{"compound": "monoclinic NbOCl3·H2O", "space_group": "#14", "method": "HSE", "theoretical minimum direct band gap [eV]": 4.19}